Simulation summary

Crystal  Case  Functional  Remark  Result
mono-Cl-terminated Si(100)-(2×1) (one Cl bonded to each dimer atom)  etch step (*Ge)SiCl3 + *Ge-Cl → *Ge-*Ge + SiCl4(g) (SiCl4 leaving, with a neighbour's Cl; once the site has reacted with 2 Cl2; Ge in place of three of the site's Si neighbours), surface unit cell of 1.18 nm²  r²SCAN+rVV10  includes the strain of a crowded layer; other bonds change too  zero-point correction to the reaction energy to the separated products -0.03 eV
clean Si(001)-2×1 at an in-plane strain of −1.5%  reaction Ge (adatom) + Si (top layer) → Ge (top layer) + Si (adatom) (an adatom's exchange into the top layer), surface cell area 2.29 nm²  r²SCAN+rVV10  a bare dimer is flat rather than buckled in some state  ZPE(final state) − ZPE(initial state) 0.00 eV